[r²SCAN on a learned potential's paths] BiZn2O2(PO4) (Pnma), Zn migration by the interstitial mechanism, charge: 2, path: the easiest: diffusion energy barrier = 0.53 eV
[r²SCAN] Bi2O2Te(001) slab (I4/mmm, tetragonal), terminated by a half-occupied layer of Te, with Bi beneath, from the bulk band edges: EA = 4.7 eV
[HSE06] YSe2(100) slab (P21/c, monoclinic), Se-terminated, with Y beneath, from the bulk band edges: IP = 5.5 eV
[r²SCAN] α-ZnSO4, neutral S vacancy (V_S), sulfur-rich environment: defect formation energy = 9.1 eV
[r²SCAN] YPtGe(100) slab (Pnma, orthorhombic), terminated by a half-occupied layer of Y, with Ge, Pt, Pt, Ge and 2 Y beneath: Δz of surface Y (positive away from the slab center) = -0.32 Å
[r²SCAN] La3AlC (Pm-3m), (100) surface, ending in La2C over LaAl and, on the other side, ending in LaAl over La2C: averaged surface energy E_surf = 0.72 J m⁻², average of the principal surface stresses (mean of both faces, tension positive) = 1.2 N/m
[r²SCAN with HSE06 band edges] CdSiAsP (Cc, monoclinic), Nb substitutional on Si (Nb_Si), in the growth environment that most promotes this defect: midgap formation energy = 2.38 eV
[HSE06] La4SiO8 (Pnma, orthorhombic), Si self-interstitial (Si_i) (remark: further charges may be stable): (+4/+2) thermodynamic transition level above the valence band edge = 3.26 eV, (+4/+2) thermodynamic transition level below the conduction band edge = 2.44 eV, (+2/0) thermodynamic transition level above the valence band edge = 4.02 eV, (+2/0) thermodynamic transition level below the conduction band edge = 1.68 eV
[r²SCAN with HSE06 band edges] rutile GeO2 (P42/mnm, tetragonal), Ga substitutional on Ge (Ga_Ge), in the growth environment that most promotes this defect (remark: further charges may be stable): midgap formation energy = 0.69 eV
[HSE06] CuC4NH3I (P-1, triclinic): theoretical band gap of the monolayer = 1.70 eV
[r²SCAN] L12 TiPd3(110) slab, terminated by a half-occupied layer of Pd, with TiPd beneath: isotropic surface stress f (tensile positive) = 0.8 N/m
[HSE06] ordered Hf0.5Ti0.5O2 (P-1, triclinic), O self-interstitial (O_i): zero-phonon energy for electron capture at a centre of charge +1 = 3.76 eV, reorganisation energy λ for electron capture by a centre of charge +1 = 1.35 eV, E_em (radiative e⁻ capture, initial charge +1) = 2.41 eV, PL band width W(300 K) for electron capture by the +1 state = 0.78 eV